According to rVV10, Sn₂VTiS₈ in P-3m1, no. 164 has a ΔHf of -0.79 eV/atom.

At the EAM (force field) level, Ni₃Cu₃Fe in I4mm, no. 107 shows a polycrystalline shear modulus in the Voigt-Reuss-Hill approximation of 63.23 GPa, a polycrystalline Young's modulus (Hill) of 165.3 GPa, a C11 of 256.7 GPa, a C12 of 53.73 GPa, a C13 of 120.9 GPa and a C33 of 182.1 GPa.

According to OFR2, Pd₃Ni₂Co in R32, no. 155 (remark: doubtful: it includes the strain energy of another functional's geometry) has a ΔHf of 0.11 eV/atom.

According to DFT (r2SCAN), palmierite-type V₂Sr₃O₈ (uniaxial ε_[1-100] = +1.5%, ε⊥ = 0) has a strain energy of 0.989 meV per atom and a uniaxial stress σ (positive in tension) of 1.808 GPa.